Simulation summary

| Compound | Case | Functional | Total IAO charge on the outer water molecules [e] |
|---|---|---|---|
| monoanion [Sb(HPO4)(OH)2(H2O)]⁻ in water solution | seesaw, singlet, ligand bound by 1 phosphoryl O, protonated at phosphoryl O; ligand, in any protonation state: phosphate | ωB97M-V/SMD//B3LYP-D4 with 12 explicit outer waters | -0.39 |
| [Cu(C2H7NO)(OH)(H2O)2]+ (solvent: water) | square pyramidal, doublet, ligand bound by 1 alcohol OH and 1 amine N, protonated at coordinated alcohol O; ligand, in any protonation state: ethanolamine | ωB97M-V/SMD//B3LYP-D4 with 12 explicit outer waters | 0.10 |
| aqueous [Cu(S2O3)(H2O)3] complex | square pyramidal, doublet, ligand bound by 1 S and 1 sulfuryl O; ligand, in any protonation state: thiosulfate | ωB97M-V/SMD//B3LYP-D4 with 12 explicit outer waters | 0.17 |
| aqueous [In(NH3)(H2O)5]³⁺ | octahedral, singlet | ωB97M-V/SMD//B3LYP-D4 with 12 explicit outer waters | 0.85 |